Computed values

S substituting for Al at the (101)[010] symmetric tilt grain boundary in θ-CuAl2 (substituting for Al 2.4 Å from the boundary plane, one solute atom per 0.92 nm²) was studied in r²SCAN (remark: not checked against measurements; a lower structure of the clean boundary exists; the solute relaxes over 1 Å off that site), where its segregation energy relative to a substitutional site in bulk CuAl2 (negative = favorable segregation) equals -0.17 eV.